Simulation summary

HSE06 predicts that a neutral Mo-on-N antisite (next to 2 Hf and 3 Mo) in hexagonal HfMoN2 (space group P-6m2, #187) (simulation box of 32 atoms) has a density of states within about 0.4 eV of the Fermi energy of 0.355 states/eV per atom. OFR2 predicts that IrRhZnSi (space group F-43m) has a density of states within about 0.4 eV of the Fermi energy of 0.462 states/eV per atom. PBEsol gives a neutral Se-on-Au antisite in cubic Au3TaSe4 (space group P-43m, #215) (simulation box of 32 atoms) a net spin magnetization integrated over the cell of 1 μB and a highest spin magnetic moment among all atomic sites of 0.231 μB. PBEsol gives Sn5Pb3S2Se2Te4 (space group I4mm) a V/N of 29.0 Å³/atom. HSE06 gives cubic Ca12Sn3SiO4 (space group Im-3m, #229) (remark: doubtful: it includes the strain energy of another functional's geometry) a formation energy referenced to the Pm-3m phases of Ca3SnO and Ca3SiO of 2.093 meV per atom. DD-RSH-CAM predicts that Te on the S site in orthorhombic Y2SSe2 (space group Cmcm, #63) (substitution level 1/6) has a theoretical largest energy gap near the Fermi level of 1.349 eV and a theoretical energy gap between occupied and unoccupied states of 1.349 eV. PBEsol+DMFT gives Fe on the W site in cubic V2W (space group Fd-3m, #227) (12.5% Fe doping) a largest persistent d-electron local moment in the paramagnet of 1.672 μB and a max. d-shell μ_inst of 2.333 μB. r²SCAN gives the tetragonal HfZrMoZn(1 1 0) surface (space group P4mm, #99) (thickness t = 4.8 Å) a density of states within about 0.2 eV of the Fermi energy of 0.847 states/eV per atom. r²SCAN predicts that the (11-20) surface of Ti2PdN (space group P63/mmc) (7.4 Å film) has a density of states within about 0.2 eV of the Fermi energy of 0.729 states/eV per atom. rev-vdW-DF2 predicts that Ge on the Si site (site 4 of 5) in rhombohedral RuNi4Si10 (space group R-3m, #166) (10% Ge doping) has a density of states within about 0.4 eV of the Fermi energy of 0.290 states/eV per atom. r²SCAN predicts that monoclinic Sc4In4Te3Se5 (space group Cm, #8) has a V/N of 28.1 Å³/atom. PBEsol predicts that orthorhombic Fe8InGaAl6 (space group Fmmm, #69) has a net magnetic moment μ of 0.35 μB/atom. r2SCAN+D3(BJ) gives a free-standing 2D crystal of monoclinic PdZrWSe6 (space group Cm, #8) (2 layers thick) a density of states within about 0.2 eV of the Fermi energy of 0.239 states/eV per atom. LDA predicts that the orthorhombic Ti2AlO5(0 0 1) surface (space group Cmcm, #63) (thickness t = 19.3 Å) has a WF of 3.26 eV. HSE06 predicts that the hexagonal LuAuSi(11-20) surface (space group P-6m2, #187) (thickness t = 6.4 Å) (remark: doubtful: it includes the strain energy of another functional's geometry) has a surface energy γ of 1.48 J m⁻². LDA gives a neutral Co vacancy in ScCoP (space group Pnma) (24-atom cell) a density of states within about 0.4 eV of the Fermi energy of 0.690 states/eV per atom, a spin polarization around the Fermi energy of -4.03 %, a net spin magnetization integrated over the cell of 1.849 μB and a highest spin magnetic moment among all atomic sites of 0.365 μB. MACE-MPA-0 (machine-learned potential) gives hexagonal NiCo2Ge2 (space group P-6m2, #187) (remark: not the ground state) a V/N of 13.0 Å³/atom. r2SCAN+rVV10 gives rhombohedral TaVCrC2 (space group R3m, #160) a density of states within about 0.4 eV of the Fermi energy of 0.655 states/eV per atom. revM06 gives a neutral F interstitial in Ba3ZrTi2O9 (space group P-3m1) (30-atom cell) a theoretical largest energy gap near the Fermi level of 2.947 eV, a net spin magnetization integrated over the cell of 1 μB and a highest spin magnetic moment among all atomic sites of 0.230 μB. PET-OMat-S (machine-learned potential) gives Sn3GeRuP4 (space group P1) a G_VRH of 49.43 GPa, a Young's modulus (Voigt–Reuss–Hill average) of 123.3 GPa, an ω_max(Γ) of the simulation cell of 356.4 cm^-1, a formation energy referenced to the P1 phases of Ge4RuP4 and Sn4RuP4 of 24.51 meV per atom, a Poisson's ratio ν_H in the Hill approximation of 0.247 and a polycrystalline longitudinal sound velocity of 5.122 km s⁻¹. LDA gives Si on the C site in cubic Cr23C6 (space group Fm-3m, #225) (substitution level 1/6) a density of states within about 0.4 eV of the Fermi energy of 0.923 states/eV per atom. HSE06 gives Fe substituting for Ru in Ba3Ru2NiO9 (space group P-3m1) (1 in 4) (remark: not the ground state; doubtful: the cell isn't fully relaxed) a substitutional energy of 0.77 eV. HSE06 gives the (010) surface of SnSi3 (space group Imm2) (6.6 Å film, hydrogen-capped) an electron affinity χ of 3.50 eV. PET-MAD-S 1.6 (machine-learned potential) predicts that tetragonal CaPdCuGa2 (space group I-4m2, #119) has a bulk modulus of 81 GPa.